Simulation summary

BEEF-vdW run on Ni₃Cu (R3̄m, #166), (112̄0)-oriented surface, 7.4 Å thick layer finished: magnetization M = 0.45 μB/atom
r2SCAN meta-GGA run on MnNiS4 (C2/m), sheet, 2 layers finished: magnetization M = 0.49 μB/atom
DFT (PBEsol) run on Co₄Pt₅Ni₄ (I4/m, #87), (101)-oriented surface, 10.2 Å thick layer finished: magnetization M = 0.94 μB/atom
vdW-DF2 run on RhNi₃ (I4/mmm, #139), (100)-oriented surface, 5.3 Å thick layer finished: magnetization M = 0.65 μB/atom
DFT (PBEsol) run on L10 CoNi, (110)-oriented surface, 6.9 Å thick layer finished: magnetization M = 1.19 μB/atom
HSE06 hybrid DFT run on LaCoRhPt₃ (Imma, #74) (remark: not the ground state) finished: magnetization M = 0.47 μB/atom
HSE06 hybrid DFT run on Nb₂Mn₃Al (P6₃/mmc, #194), (101̄0)-oriented surface, 12.5 Å thick layer finished: magnetization M = 1.14 μB/atom
TM run on Sm2CN2O2 (P-3m1) finished: magnetization M = 1.43 μB/atom
DFT (PBEsol) run on CaCoMnGe₂ (I4̄m2, #119), (100)-oriented surface, 3.9 Å thick layer finished: magnetization M = 0.79 μB/atom
DFT (PBEsol) run on TaFeIr₆ (Pmma, #51) (remark: not the ground state) finished: magnetization M = 0.42 μB/atom
HSEsol run on FeNi5 (Cmmm), (010) surface, 10.4 Å film (remark: doubtful: the run may have ended in a false, metastable or unconverged electronic or spin state) finished: magnetization M = 1.14 μB/atom
AM05 run on ScHfIrCo (F4̄3m, #216) finished: magnetization M = 0.00 μB/atom